When BaY2NiO5 (Immm) is calculated with r2SCAN+U+rVV10, the lowest hole effective mass in any crystal direction is 0.70 mₑ, the hole effective mass in the heaviest direction is 8.65 mₑ, the energy separation between the VBM and the opposite-spin valence band edge is 0.00 eV and the energy separation to the next band at the valence band maximum is 0.58 eV.
When Lu$_2$CdSe$_4$ (Fd-3m) is calculated with r2SCAN+rVV10, the lowest hole effective mass in any crystal direction is 0.78 mₑ, the hole effective mass in the heaviest direction is 0.78 mₑ, the energy separation between the VBM and the opposite-spin valence band edge is 0.00 eV and the energy separation to the next band at the valence band maximum is 0.00 eV.
When Ca2Ni3O8 (C2/m) is calculated with r2SCAN+U+rVV10, the lowest hole effective mass in any crystal direction is 1.86 mₑ, the energy separation between the VBM and the opposite-spin valence band edge is 0.00 eV and the energy separation to the next band at the valence band maximum is 0.33 eV.
When α-manganese(II) molybdate (C2/m) is calculated with r2SCAN+U+rVV10, the lowest hole effective mass in any crystal direction is 2.67 mₑ, the energy separation between the VBM and the opposite-spin valence band edge is 0.00 eV and the energy separation to the next band at the valence band maximum is 0.15 eV.
When alpha-strontium carbodiimide is calculated with r2SCAN+rVV10, the lowest hole effective mass in any crystal direction is 0.87 mₑ, the hole effective mass in the heaviest direction is 40.91 mₑ, the energy separation between the VBM and the opposite-spin valence band edge is 0.00 eV and the energy separation to the next band at the valence band maximum is 0.00 eV.
We ran r2SCAN+rVV10 on MgCN2 (R-3m) and found that its lowest hole effective mass in any crystal direction is 1.40 mₑ, its hole effective mass in the heaviest direction is 1.66 mₑ, its energy separation between the VBM and the opposite-spin valence band edge is 0.00 eV and its energy separation to the next band at the valence band maximum is 0.00 eV.